Relaxed structures from a DFT study of Cu on Ga's site at the Ga core of the Frank partial of vacancy type in GaAs (F-43m)

They can include metastable forms and reference structures, such as a clean host or a free molecule. Learned potentials proposed many of the starting structures, and made any amorphous part.

The defect in the dipole's cell (As308CuGa307, charge -1, net moment 1 μB), relaxed in r2SCAN:
616
Lattice="21.3215 -21.2769 -1.8854 20.0624 21.2769 1.9412 0 0 16.0337" pbc="T T T"
Ga 26.285 -11.034 0.03
As 26.29 -8.577 0.034
Ga 28.528 -7.567 0.009
As 33.06 -7.435 0.034
Ga 7.864 -6.646 0.045
As 28.52 -5.152 0.022
Ga 24.023 -4.542 0.042
As 7.914 -4.175 0.033
Ga 10.277 -3.621 -0.03
Ga 30.468 -3.61 0.034
Ga 3.352 -2.961 0.032
As 24.167 -2.109 0.04
Ga 26.453 -1.218 0.023
As 3.498 -0.475 0.044
As 19.104 -18.348 0.092
Ga 21.489 -17.584 0.095
As 21.58 -15.121 0.074
Ga 23.937 -14.339 0.061
Ga 16.941 -14.107 0.078
As 23.967 -11.877 0.051
As 16.998 -11.64 0.072
Ga 19.344 -10.951 0.066
Ga 12.427 -10.409 0.079
As 19.379 -8.5 0.064
As 12.444 -7.953 0.091
Ga 21.703 -7.754 0.054
Ga 14.812 -7.394 0.06
Ga 35.268 -6.251 0.053
As 21.717 -5.308 0.054
As 14.846 -4.962 0.062
Ga 17.192 -4.331 0.068
As 35.273 -3.729 0.051
Ga 37.631 -2.857 0.056
As 17.247 -1.912 0.09
Cu 29.158 -1.589 0.051
Ga 19.564 -1.178 0.069
Ga 12.703 -0.598 0.096
As 37.715 -0.36 0.05
Ga 14.957 2.116 0.217
As 12.602 1.733 0.869
Ga 9.47 7.577 1.789
As 7.359 6.186 1.94
As 14.091 7.658 1.926
As 9.531 10.036 1.877
Ga 11.68 11.352 1.914
Ga 27.458 -14.285 2.036
As 27.473 -11.784 2.04
Ga 29.683 -10.605 2.012
As 29.753 -8.141 2.025
Ga 25.144 -7.776 2.043
Ga 31.866 -6.725 2.02
Ga 27.396 -4.41 2.041
As 31.846 -4.205 2.004
As 4.505 -3.84 2.034
Ga 6.893 -3.17 2.035
Ga 34.037 -2.923 2.046
Ga 23.018 -1.261 2.038
As 7.173 -0.655 2.025
As 34.064 -0.303 2.041
Ga 4.813 0.315 2.022
Ga 31.843 0.978 1.965
As 23.001 1.169 2.043
Ga 25.316 1.936 2.03
As 4.968 2.817 2.012
As 32.154 3.464 2.018
Ga 7.375 3.609 2.019
Ga 34.534 4.02 2.024
As 25.31 4.347 2.025
As 18.54 4.519 2.045
Ga 27.661 4.904 2.016
Ga 20.83 5.295 2.027
As 34.649 6.51 2.014
As 27.727 7.343 2.005
As 20.847 7.736 1.994
Ga 30.103 7.855 2.009
Ga 23.163 8.471 1.999
Ga 16.338 8.583 1.964
As 30.122 10.314 2.001
As 23.188 10.916 1.984
As 16.307 11.025 1.951
Ga 25.528 11.595 1.99
Ga 18.613 11.862 1.966
As 25.562 14.045 1.979
As 18.636 14.318 1.956
Ga 20.975 15.099 1.968
As 21.044 17.56 1.96
As 22.679 -18.411 2.104
Ga 17.932 -17.498 2.095
As 25.117 -15.149 2.068
As 18.058 -15.018 2.082
Ga 20.418 -14.283 2.079
As 20.474 -11.82 2.07
As 13.543 -11.343 2.072
Ga 22.81 -11.051 2.058
Ga 15.895 -10.722 2.075
As 22.834 -8.595 2.056
As 15.92 -8.27 2.076
As 8.957 -7.573 2.057
Ga 18.268 -7.625 2.069
Ga 11.306 -6.968 2.065
As 25.139 -5.332 2.051
As 18.295 -5.188 2.072
As 11.323 -4.484 2.071
Ga 20.611 -4.457 2.06
Ga 13.732 -4.117 2.068
As 20.702 -2.021 2.057
As 27.715 -1.994 2.085
As 13.706 -1.722 2.076
Ga 16.085 -1.078 2.081
Ga 38.951 0.448 2.052
As 16.258 1.314 2.093
Ga 18.527 2.089 2.062
Ga 13.994 5.264 2.128
As 11.569 4.749 2.538
As 12.746 1.497 3.386
As 10.847 6.888 3.664
Ga 29.537 -1.694 3.917
Ga 12.894 8.286 3.906
As 12.887 10.72 3.923
As 15.145 14.251 3.943
As 17.502 17.594 3.949
Ga 26.275 -11.039 4.047
As 26.284 -8.582 4.049
As 12.446 -7.942 4.046
Ga 28.517 -7.578 4.033
As 33.056 -7.44 4.023
As 28.514 -5.185 4.046
As 35.277 -3.735 4.043
Ga 3.353 -2.964 4.03
Ga 26.355 -1.256 4.045
As 3.503 -0.48 4.002
Ga 1.163 0.392 3.997
As 30.541 0.495 4.013
Ga 35.356 0.505 4.031
Ga 21.87 2.008 4.047
Ga 15.043 2.111 4.028
As 8.555 2.613 4.047
As 35.615 3.039 4.032
Ga 3.747 3.651 3.997
As 28.735 4.101 4.049
As 21.919 4.444 4.037
Ga 31.123 4.463 4.034
Ga 24.229 5.18 4.043
Ga 17.434 5.343 4.047
As 31.207 6.926 4.019
Ga 33.57 7.471 4.02
As 24.273 7.613 4.003
As 17.439 7.777 3.988
Ga 26.615 8.261 3.988
Ga 19.737 8.58 4
As 26.642 10.698 3.988
As 19.749 11.029 3.977
Ga 29.015 11.243 4.002
Ga 15.129 11.775 3.953
Ga 22.076 11.79 3.985
As 22.12 14.248 3.974
Ga 24.473 14.962 3.985
Ga 17.463 15.126 3.958
Ga 19.869 18.394 3.959
As 19.971 20.872 3.95
As 19.105 -18.349 4.103
Ga 21.49 -17.588 4.108
As 21.578 -15.124 4.086
Ga 23.934 -14.344 4.076
Ga 16.938 -14.115 4.084
As 23.96 -11.88 4.065
As 16.996 -11.648 4.077
Ga 19.342 -10.956 4.074
Ga 12.433 -10.399 4.061
As 19.375 -8.506 4.072
Ga 21.698 -7.761 4.062
Ga 14.81 -7.374 4.086
Ga 7.857 -6.642 4.061
Ga 35.267 -6.257 4.054
As 21.706 -5.317 4.065
As 14.837 -4.937 4.095
Ga 24.007 -4.549 4.056
Ga 17.189 -4.328 4.077
As 7.899 -4.168 4.065
Ga 30.568 -3.855 4.052
Ga 37.634 -2.855 4.062
As 24.085 -2.117 4.066
As 17.249 -1.908 4.064
Ga 19.566 -1.172 4.051
Ga 12.707 -0.788 4.135
As 37.711 -0.358 4.055
Ga 8.247 0.11 4.149
As 26.396 1.13 4.051
As 19.567 1.259 4.091
As 15.171 4.504 4.088
Ga 10.267 -3.645 4.177
Ga 11.029 3.092 4.251
As 10.351 -1.226 4.817
Ga 28.616 1.803 4.797
Ga 9.555 7.338 5.786
As 9.595 9.887 5.829
As 7.347 6.148 5.902
As 13.992 7.527 5.939
Ga 11.676 11.335 5.918
Ga 27.492 -14.311 6.049
As 27.489 -11.806 6.038
Ga 29.717 -10.666 5.96
As 29.777 -8.192 6.007
Ga 31.894 -6.775 6.039
Ga 27.415 -4.374 6.048
As 4.469 -3.856 6.043
As 34.127 -0.344 6.046
Ga 4.666 0.336 6.032
Ga 31.922 0.849 6.026
Ga 25.228 1.899 6.043
As 4.952 2.819 6.001
As 32.149 3.396 6.029
Ga 7.375 3.6 6.019
Ga 34.52 4.009 6.035
As 25.342 4.331 6.033
Ga 27.673 5.046 6.03
Ga 20.813 5.284 6.043
As 34.644 6.5 6.027
As 27.71 7.446 6.016
As 20.859 7.728 6
Ga 30.106 7.872 6.017
Ga 16.25 8.514 5.982
Ga 23.172 8.472 6.006
As 30.13 10.328 6.009
As 23.189 10.915 5.992
As 16.281 10.978 5.962
Ga 25.533 11.575 5.999
Ga 18.591 11.839 5.977
As 25.561 14.031 5.992
As 18.626 14.301 5.965
Ga 20.968 15.09 5.974
As 21.043 17.554 5.963
As 22.69 -18.41 6.116
Ga 17.93 -17.497 6.103
As 25.135 -15.151 6.077
As 18.056 -15.016 6.091
Ga 20.415 -14.281 6.088
As 20.474 -11.818 6.079
As 13.532 -11.324 6.079
Ga 22.809 -11.045 6.069
Ga 15.892 -10.737 6.081
As 22.838 -8.588 6.066
As 15.919 -8.291 6.078
Ga 25.149 -7.762 6.053
As 8.971 -7.58 6.063
Ga 18.263 -7.633 6.077
Ga 11.355 -7.097 6.078
As 25.154 -5.314 6.056
As 18.285 -5.198 6.079
As 11.408 -4.668 6.085
Ga 20.599 -4.465 6.068
As 31.893 -4.268 6.052
Ga 13.744 -4.014 6.101
Ga 6.835 -3.171 6.066
Ga 34.074 -2.956 6.055
As 20.647 -2.03 6.072
As 27.741 -1.949 6.051
As 13.855 -1.57 6.141
Ga 22.957 -1.267 6.061
Ga 16.205 -1.035 6.085
As 6.924 -0.64 6.085
Ga 38.959 0.446 6.059
As 22.944 1.161 6.054
As 16.058 1.368 6.135
Ga 18.393 2.104 6.08
As 18.51 4.531 6.071
Ga 13.899 5.078 6.075
As 12.108 3.436 6.386
As 10.383 -1.19 7.344
Ga 28.611 1.81 7.272
As 10.702 6.868 7.842
Ga 12.827 8.211 7.933
As 12.867 10.674 7.928
As 15.138 14.243 7.948
Ga 26.287 -11.041 8.047
Ga 28.541 -7.615 8.025
As 33.07 -7.456 8.049
As 28.517 -5.21 8.039
Ga 10.278 -3.621 7.986
Ga 3.352 -2.961 8.049
Ga 26.363 -1.252 8.041
Ga 8.334 0.206 7.965
Ga 1.161 0.393 8.036
As 30.534 0.483 8.035
As 26.397 1.134 8.037
As 8.586 2.821 8.046
As 35.614 3.036 8.04
Ga 3.767 3.65 8.006
As 28.734 4.106 8.017
As 21.924 4.444 8.044
Ga 31.123 4.462 8.02
Ga 24.231 5.181 8.02
As 31.207 6.925 8.02
Ga 33.566 7.484 8.026
As 24.271 7.613 8.017
As 17.447 7.776 7.984
Ga 26.612 8.26 8.038
Ga 19.743 8.577 7.995
As 26.638 10.696 8.015
As 19.748 11.025 7.983
Ga 29.009 11.24 8.012
Ga 15.108 11.759 7.956
Ga 22.073 11.785 7.993
As 22.11 14.241 7.982
Ga 24.459 14.95 7.99
Ga 17.46 15.123 7.963
As 17.505 17.595 7.955
Ga 19.877 18.397 7.966
As 19.996 20.875 7.958
As 19.104 -18.348 8.109
Ga 21.489 -17.584 8.111
As 21.58 -15.121 8.09
Ga 23.937 -14.34 8.078
Ga 16.94 -14.109 8.095
As 23.968 -11.878 8.068
As 16.997 -11.643 8.089
Ga 19.342 -10.954 8.083
Ga 12.426 -10.411 8.096
As 26.292 -8.585 8.051
As 19.375 -8.504 8.081
As 12.442 -7.955 8.108
Ga 21.698 -7.758 8.071
Ga 14.809 -7.395 8.077
Ga 7.864 -6.646 8.062
Ga 35.275 -6.264 8.069
As 21.707 -5.314 8.071
As 14.842 -4.963 8.079
Ga 24.009 -4.546 8.059
Ga 17.187 -4.332 8.085
As 7.914 -4.175 8.05
Ga 30.556 -3.871 8.052
As 35.285 -3.74 8.067
Ga 37.64 -2.857 8.073
As 24.09 -2.114 8.057
As 17.236 -1.912 8.107
Ga 29.517 -1.706 8.061
Ga 19.548 -1.176 8.087
Ga 12.705 -0.599 8.112
As 3.498 -0.476 8.06
As 37.712 -0.361 8.066
Ga 35.357 0.502 8.06
As 19.569 1.255 8.056
Ga 21.869 2.009 8.06
As 15.111 4.522 8.12
Ga 17.39 5.346 8.081
Ga 14.958 2.117 8.235
Ga 10.73 4.363 8.161
As 12.603 1.733 8.887
Ga 9.472 7.569 9.806
As 14.086 7.663 9.942
As 9.534 10.025 9.894
Ga 11.685 11.336 9.93
Ga 29.688 -10.622 10.032
As 29.765 -8.164 10.047
Ga 27.417 -4.381 10.041
As 31.895 -4.276 10.05
As 27.722 -1.954 10.046
As 7.174 -0.655 10.041
Ga 4.813 0.314 10.039
As 4.968 2.816 10.028
As 32.152 3.459 10.042
Ga 7.375 3.607 10.035
Ga 34.534 4.018 10.042
As 25.304 4.347 10.043
Ga 27.652 4.907 10.047
Ga 20.83 5.295 10.047
As 7.359 6.182 9.957
As 34.647 6.508 10.031
As 27.725 7.345 10.027
As 20.847 7.736 10.013
Ga 30.102 7.851 10.027
Ga 23.162 8.472 10.017
Ga 16.336 8.583 9.981
As 30.121 10.311 10.018
As 23.187 10.916 10.002
As 16.303 11.025 9.968
Ga 25.528 11.593 10.01
Ga 18.611 11.861 9.983
As 25.562 14.043 9.997
As 18.634 14.317 9.973
Ga 20.974 15.099 9.984
As 21.044 17.559 9.977
As 22.678 -18.411 10.12
Ga 17.932 -17.497 10.112
As 25.117 -15.15 10.085
As 18.06 -15.018 10.099
Ga 20.419 -14.282 10.096
Ga 27.458 -14.29 10.053
As 20.477 -11.818 10.086
As 27.474 -11.79 10.058
As 13.543 -11.344 10.089
Ga 22.813 -11.047 10.075
Ga 15.894 -10.723 10.092
As 22.84 -8.59 10.071
As 15.918 -8.272 10.092
Ga 25.151 -7.766 10.057
As 8.956 -7.573 10.073
Ga 18.265 -7.627 10.085
Ga 11.306 -6.969 10.082
Ga 31.896 -6.779 10.058
As 25.155 -5.318 10.058
As 18.29 -5.19 10.088
As 11.322 -4.484 10.088
Ga 20.604 -4.458 10.076
Ga 13.731 -4.118 10.086
As 4.505 -3.84 10.051
Ga 6.893 -3.17 10.052
Ga 34.059 -2.941 10.064
As 20.676 -2.022 10.077
As 13.706 -1.722 10.095
Ga 22.981 -1.256 10.061
Ga 16.084 -1.078 10.103
As 34.07 -0.315 10.057
Ga 38.952 0.448 10.068
Ga 31.867 0.97 10.05
As 22.994 1.172 10.064
As 16.258 1.315 10.112
Ga 25.31 1.938 10.058
Ga 18.527 2.089 10.083
As 18.539 4.52 10.064
Ga 13.993 5.268 10.145
As 11.569 4.748 10.555
As 12.746 1.497 11.404
As 10.847 6.886 11.684
Ga 12.892 8.288 11.928
As 12.883 10.722 11.949
Ga 28.517 -7.579 12.041
As 28.512 -5.187 12.047
Ga 30.569 -3.864 12.047
Ga 3.353 -2.964 12.047
As 3.503 -0.479 12.019
Ga 1.163 0.392 12.014
Ga 15.042 2.113 12.046
Ga 3.747 3.649 12.014
As 31.207 6.923 12.036
Ga 33.57 7.47 12.039
As 24.274 7.613 12.022
As 17.438 7.777 12.005
Ga 26.617 8.256 12.014
Ga 19.736 8.581 12.017
As 26.642 10.695 12.008
As 19.748 11.029 11.994
Ga 29.015 11.242 12.019
Ga 15.128 11.772 11.972
Ga 22.075 11.79 12.003
As 15.144 14.249 11.965
As 22.119 14.248 11.991
Ga 24.473 14.962 12.002
Ga 17.463 15.125 11.976
As 17.503 17.594 11.968
Ga 19.87 18.394 11.976
As 19.971 20.871 11.966
As 19.105 -18.349 12.12
Ga 21.49 -17.588 12.125
As 21.578 -15.124 12.103
Ga 23.934 -14.344 12.093
Ga 16.939 -14.113 12.101
As 23.96 -11.88 12.081
As 16.997 -11.647 12.093
Ga 19.343 -10.955 12.09
Ga 26.275 -11.039 12.062
Ga 12.433 -10.399 12.078
As 26.284 -8.582 12.063
As 19.376 -8.505 12.087
As 12.445 -7.942 12.063
Ga 21.699 -7.76 12.076
Ga 14.81 -7.374 12.103
As 33.056 -7.441 12.081
Ga 7.857 -6.642 12.077
Ga 35.267 -6.259 12.079
As 21.706 -5.317 12.076
As 14.837 -4.937 12.112
Ga 24.007 -4.548 12.06
Ga 17.189 -4.327 12.095
As 7.899 -4.168 12.082
As 35.278 -3.736 12.073
Ga 37.634 -2.855 12.082
As 24.086 -2.117 12.059
As 17.249 -1.908 12.088
Ga 29.541 -1.702 12.131
Ga 26.356 -1.257 12.075
Ga 19.566 -1.172 12.08
As 37.714 -0.359 12.07
As 30.554 0.482 12.069
Ga 35.361 0.506 12.055
As 26.409 1.13 12.068
As 19.568 1.259 12.112
Ga 21.872 2.007 12.072
As 8.554 2.612 12.064
As 35.616 3.04 12.05
As 28.738 4.088 12.069
As 21.919 4.443 12.058
As 15.169 4.507 12.105
Ga 31.124 4.46 12.064
Ga 24.228 5.181 12.064
Ga 17.433 5.344 12.065
Ga 10.267 -3.645 12.195
Ga 12.707 -0.788 12.153
Ga 8.247 0.11 12.166
Ga 11.029 3.092 12.268
As 10.351 -1.226 12.834
Ga 28.629 1.795 12.846
Ga 9.555 7.337 13.808
As 7.347 6.148 13.921
As 9.595 9.887 13.856
Ga 29.712 -10.648 13.981
As 29.766 -8.169 14.029
Ga 27.394 -4.4 14.048
As 27.742 -1.989 14.009
Ga 4.665 0.336 14.049
As 4.951 2.819 14.018
Ga 7.375 3.601 14.037
As 25.347 4.33 14.05
As 34.647 6.502 14.045
As 27.715 7.429 14.037
As 13.991 7.528 13.959
As 20.859 7.728 14.018
Ga 30.106 7.873 14.034
Ga 16.249 8.515 14
Ga 23.172 8.472 14.024
As 30.129 10.328 14.025
As 23.189 10.915 14.009
As 16.281 10.978 13.982
Ga 11.677 11.335 13.952
Ga 25.533 11.576 14.016
Ga 18.591 11.839 13.994
As 25.561 14.031 14.009
As 18.626 14.302 13.983
Ga 20.968 15.091 13.991
As 21.043 17.554 13.981
As 22.69 -18.409 14.133
Ga 17.929 -17.497 14.121
As 25.135 -15.149 14.094
As 18.056 -15.016 14.108
Ga 20.414 -14.282 14.105
Ga 27.492 -14.307 14.067
As 20.472 -11.819 14.096
As 27.488 -11.8 14.056
As 13.534 -11.321 14.096
Ga 22.806 -11.048 14.086
Ga 15.895 -10.733 14.097
As 22.833 -8.592 14.081
As 15.922 -8.288 14.095
Ga 25.142 -7.771 14.068
As 8.971 -7.58 14.079
Ga 18.266 -7.63 14.093
Ga 11.356 -7.096 14.095
Ga 31.865 -6.726 14.078
As 25.139 -5.327 14.063
As 18.292 -5.195 14.096
As 11.409 -4.668 14.102
Ga 20.607 -4.463 14.084
As 31.847 -4.202 14.099
Ga 13.744 -4.014 14.119
As 4.469 -3.855 14.06
Ga 6.835 -3.171 14.083
Ga 34.054 -2.943 14.073
As 20.674 -2.029 14.092
Ga 22.996 -1.272 14.083
Ga 16.205 -1.035 14.107
As 6.924 -0.639 14.102
As 34.137 -0.337 14.063
Ga 38.959 0.446 14.078
Ga 31.924 0.846 14.096
As 22.959 1.157 14.073
Ga 25.243 1.9 14.06
Ga 18.394 2.104 14.099
As 32.153 3.397 14.054
Ga 34.519 4.011 14.054
As 18.51 4.531 14.089
Ga 27.685 5.023 14.06
Ga 13.897 5.079 14.093
Ga 20.813 5.285 14.062
As 13.856 -1.569 14.16
As 16.058 1.368 14.152
As 12.107 3.436 14.403
Ga 28.711 1.738 15.328
As 10.382 -1.19 15.361
As 10.703 6.869 15.863
Ga 8.334 0.207 15.982
As 30.568 0.281 16.044
As 26.433 1.16 16.049
Ga 3.767 3.651 16.023
As 28.753 4.068 16.04
Ga 31.131 4.473 16.038
Ga 24.233 5.178 16.037
As 31.209 6.933 16.036
Ga 33.568 7.488 16.042
As 24.272 7.611 16.033
As 17.447 7.777 16.001
Ga 12.828 8.21 15.956
Ga 19.743 8.578 16.011
As 12.87 10.672 15.956
As 26.639 10.694 16.031
As 19.749 11.026 16
Ga 29.01 11.24 16.028
Ga 15.109 11.76 15.977
Ga 22.074 11.786 16.009
As 15.138 14.245 15.972
As 22.11 14.241 15.999
Ga 24.46 14.952 16.006
Ga 17.46 15.124 15.982
As 17.503 17.596 15.975
Ga 19.875 18.397 15.984
As 19.996 20.875 15.974
Ga 1.161 0.394 16.053
Ga 35.36 0.5 16.081
As 19.573 1.253 16.071
Ga 21.875 2.005 16.074
As 8.585 2.822 16.064
As 35.615 3.035 16.057
As 21.927 4.442 16.06
As 15.111 4.521 16.136
Ga 17.389 5.346 16.098
Ga 26.614 8.258 16.052
Ga 10.729 4.363 16.179
